First-principles data

A free-standing wire, 0.61 nm across and running along [0001], of Cu2Al3 [No. 164] (10 atoms per unit cell, composition Al6Cu4) was studied in RPBE on rescaled r2SCAN geometries (remark: partly reconstructed from the ideal cut), where its N(EF) (with broadening, EF within the gap) equals 0.0397 states/(eV atom).
Within rev-vdW-DF2, the band of the Mo-O stretch of O bonded to Mo (one mode per cell) at the reacting site after the step O-H* + MoF6 → O-MoF5* + HF on HfO2(-111) (monoclinic, hydroxylated, terminal OH 2.3/nm², bridging OH 2.3/nm²) (cell area 1.3 nm²) (remark: not checked against measurements; other bonds also changed, which the equation doesn't show; the product may have lower forms) is found to have an IIR per cell (E ⊥ surface) of 4.0 km/mol.
Within r2SCAN+rVV10, the etch step (*Si)(*SiF)2SiF + H2O(g) → (*Si)(*SiF)2Si(OH) + HF(g) (H2O replacing F) on Si(110) with a single fluorine atom chemisorbed on each first-layer silicon atom (1.25 nm² surface cell) is found to have a dipole change Δμ per cell along the outward surface normal (TS minus starting surface) of 0.25 e Å, a Hirshfeld atomic charge q(Si) of the reacting atom at the TS of 0.17 e, a Hirshfeld atomic charge q(F) of the reacting atom at the TS of -0.22 e, a Hirshfeld atomic charge q(O) of the reacting atom at the TS of -0.14 e, a Hirshfeld atomic charge q(H) of the reacting atom at the TS of 0.14 e and a shift in the out-of-plane dipole per cell relative to the pre-step surface (positive toward vacuum, after reaction and loss of any volatile product) of 0.09 e Å.
An antimony atom occupying a lanthanum lattice site (Sb_{La}) in hexagonal La2O3 [No. 164] (M_tot = 1 μ_B at q = -1, M_tot = 0 μ_B at q = -2, metastable state at q = -1) was studied in HISS (remark: one charge is never the lowest (negative U); such values missed their lab check), where its full width at half maximum of the emission band at 0 K for electron capture at charge -1 equals 0.46 eV.
Within ωB97X-D3(BJ), the bimolecular gas-phase insertion step GeH2 + AlH(CH3)2 → AlH(GeH2CH3)(CH3) is found to have an entropy of reaction at 298 K and 1 bar of -149.8 J/(mol K) and a zero-point vibrational energy contribution to the heat of reaction of 17.1 kJ mol⁻¹.
Within optB88-vdW//rev-vdW-DF2, the reaction SiHCl3* → SiCl3* + H* on Si-terminated NbSi2(10-12) precovered with 3.9 CH3O per nm² (1.53 nm² cell) (remark: the same calculation in rev-vdW-DF2 missed its lab check on clean surfaces' barriers; it may split as it lands; the saddle is mainly another motion than the bond's breaking) is found to have an energy barrier for the surface reaction from the adsorbed initial state of 0.27 eV.
Within harmonic transition-state theory on RPBE//rev-vdW-DF2, the surface step MoO2Cl2* + SiCl3* → MoO2Cl* + SiCl4* on the silicon-terminated (110) face of Mo5Si3 is found to have a log10 of the forward rate coefficient in s⁻¹ per surface site at 200 °C, for unit coverages of the reactants of -0.8, a log10 of the forward rate coefficient in s⁻¹ per surface site at 300 °C, for unit coverages of the reactants of 1.6, a log10 of the forward rate coefficient in s⁻¹ per surface site at 400 °C, for unit coverages of the reactants of 3.4 and a log10 kb (s⁻¹ per site, unit coverages) at 300 °C of 0.7.
Within transition-state theory on PBEsol with r2SCAN+rVV10's prefactor, a single Ti adatom at an A step (with a square microfacet) of Os(0001) (remark: the same calculation in r2SCAN+rVV10 missed its lab check on barriers) is found to have a Γ_hop per path for step descent at 25 °C of 7.1 s⁻¹, a Γ_hop per path for step descent at 100 °C of 1700 s⁻¹, a Γ_hop per path for step descent at 250 °C of 820000 s⁻¹ and a Γ_hop per path for step descent at 400 °C of 2.6e+07 s⁻¹.